Calculated properties

| formula | space group | case | theory | remark | average electron effective mass [m₀] | measured |
|---|---|---|---|---|---|---|
| W2Mo2STe7 | Pm | +2% uniaxial strain along [100] | rev-vdW-DF2 | - | 0.65 | - |
| rock-salt CaO | Fm3̄m, no. 225 | at a pressure of 0.5 GPa | PW91 | - | 0.58 | CaO (phase not stated) at ambient pressure: electron mass = 0.68 m_e (700 to 800 K, polaron, Hall mobility) |
| trigonal Pb₃HfTi₂O₉ | P3̄m1, no. 164 | - | optB86b-vdW | - | 0.70 | - |
| cubic Ag₂LiScCl₆ | Fm3̄m, no. 225 | - | DFT-PBEsol | - | 0.34 | - |
| trigonal Ga₂BP₃ | P3m1, no. 156 | - | DFT (LDA) | - | 0.38 | - |
| trigonal HgZn₃S₂Se₂ | P3m1, no. 156 | - | PBE+D4 | - | 0.09 | - |
| rhombohedral Li₇TaO₆ | R3, no. 146 | - | DFT (LDA) | doubtful | 2.30 | - |
| Cs2Pb2Cl3Br3 | P-4m2 | at 4 GPa | DFT-r2SCAN | - | 0.20 | - |
| orthorhombic Pb₂ZrTiO₆ | Amm2, no. 38 | - | mBJ | doubtful | 1.20 | - |
| tetragonal Cs₂PbSnI₆ | P4/m, no. 83 | - | DFT (LDA) | - | 0.12 | - |
| orthorhombic SnGe₃O₈ | Immm, no. 71 | +0.8% strain applied along the [010] axis | PBE+D3(BJ) | - | 0.20 | - |
| rhombohedral AlYSc₂O₆ | R32, no. 155 | - | DFT-PBE | - | 0.50 | - |
| Ga4Al2P5As | Cm | +2% biaxial strain in the (001) plane, other dimensions held | DFT-r2SCAN | - | 0.24 | - |
| orthorhombic BiSeI | Pnma, no. 62 | using the BiSI cell parameters | PBEsol+D3 | doubtful | 0.23 | - |
| trigonal HfSiC₂ | P3m1, no. 156 | - | DFT-PBEsol | doubtful | 0.61 | - |
| orthorhombic GaAlPSb | Pmm2, no. 25 | - | PW91 | doubtful: the gap is so narrow that the bands may be inverted | 0.15 | - |
| NbMo₂ReS₈ | - | two-dimensional (2D) nanosheet, strained +2% along both in-plane axes | DFT-PBE | doubtful | 1.03 | - |
| monoclinic HfSnGeSi₃N₈ | Pm, no. 6 | at a pressure of 6 GPa | DFT-PBEsol | - | 0.43 | - |
| trigonal Mg₆S₃SeTe₂ | P3m1, no. 156 | - | DFT (LDA) | - | 0.22 | - |
| tetragonal Zn₂SSe | P4̄m2, no. 115 | +1.5% biaxial strain parallel to (001), zero out-of-plane strain | DFT-PBEsol | - | 0.11 | - |
| w-BN | - | +2.4% strain applied along the [11̄00] axis | DFT-PBE | - | 0.42 | - |
| trigonal W₄Se₇Te | P3m1, no. 156 | (0001) in-plane biaxial strain of +1% | PBE+D3(BJ) | - | 0.53 | - |
| cubic SiO₂ | Fd3̄m, no. 227 | - | WC | - | 0.60 | SiO2 (amorphous): electron mass = 0.5 m_e (film, tunnelling effective mass, thermally grown thin oxide, Fowler-Nordheim tunnelling) |
| MgTiO3 | I4/mcm | - | DFT (LDA) | doubtful | 0.77 | - |